Crystal  Symmetry  Theory  Remark  Result
BeHgGe2P4  Aem2, #39  PET-MAD-S 1.6 (machine-learned potential)  -  mean atomic volume 19.9 Å3/atom
Ta2SnTe3S3  Cm  rev-vdW-DF2  doubtful  electronic DOS in a window of about ±0.2 eV centered on the Fermi energy 0.381 states/eV per atom
Pd6Au5In  P2/m, #10  DFT-PBEsol  -  mean bond length between the In site and its 12 nearest neighbours 2.831 Å
PbZnTe2  R3m, #160  DFT (LDA)  -  lowest zone-centre optic mode frequency (negative when imaginary) 24.68 cm-1